- tetragonal Co₈Cu in I4/mmm: SevenNet-l3i5 (machine-learned potential) average volume per atom 11.0 Å³ per atom
- Ga4S3Te3 in Cm: r2SCAN+D3(BJ) average volume per atom 25.3 Å³ per atom
- orthorhombic W₂Mo₄AlGa in Pmmm: vdW-DF2 average volume per atom 16.3 Å³ per atom
- orthorhombic Pt₅PdNi₆ in Immm: DFT (r2SCAN) average volume per atom 13.1 Å³ per atom
- monoclinic Co₅Ni in Pm: EAM (force field) average volume per atom 11.1 Å³ per atom
- monoclinic Zr₈C₂SO in C2/m: DFT (PBEsol) average volume per atom 17.2 Å³ per atom
- tetragonal Ba₅Sr₄ in I4/mmm: DFT (r2SCAN) average volume per atom 60.8 Å³ per atom
- monoclinic In₄N₂PAs in Cm: DFT (r2SCAN) average volume per atom 20.9 Å³ per atom